Computed values

HSE06 run on orthorhombic Mn2Fe4CoNi5 (Pmm2) (remark: doubtful: it includes the strain energy of another functional's geometry) finished: formation energy = 0.02 eV/atom
HSE06 run on Be3ZnTe4 (P-43m) finished: formation energy = -0.50 eV/atom